Computed values

rev-vdW-DF2 run on OH-terminated α-cristobalite SiO₂(101) with 4.9 single Si-OH groups per nm², band of the antisymmetric Hf-Cl stretch of Cl bonded to Hf (one mode per cell) at the reacting site after the step Ta-O-H* + HfCl4 → Ta-O-HfCl3* + HCl (earlier: TaCl5 binds at O-H and loses Cl as HCl, then H2O replaces the grafted group's Cl with OH, releasing HCl (four times)), lateral cell size 1.6 nm² (remark: the product may have lower forms) finished: average length of the bonds undergoing the stretching vibration = 2.390 Å